HSE06@PBE predicts that ordered Hg₀.₅Mg₀.₅Se [P6₃mc] has a calculated band gap of 1.06 eV. DFT (r2SCAN) gives ZrHfCN [P4/mmm] a calculated band gap of 0.00 eV. HSE06@PBE predicts that ordered Mg₀.₂₅Zn₀.₂₅Cd₀.₅Se [Pc] (superlattice period 2 + 2) has a calculated band gap of 1.86 eV. PBE+D4 predicts that a sheet of InGaTe2 has a calculated band gap of 1.37 eV.